Formula	System	Functional	Remark	(+1/0) charge transition level above the a-InGa3Zn2O8 VBM [eV]	(0/-1) charge transition level above the a-InGa3Zn2O8 VBM [eV]
Ga vacancy close to the interface between an amorphous Al2O3 layer and the amorphous InGa3Zn2O8 beneath it	2.2 Å into the amorphous InGa3Zn2O8 from interface 1	r²SCAN	one site in one model; the glass itself may hold the carrier; includes a wider rearrangement of the stack; the same calculation in HSE06 missed its lab check	0.26	0.51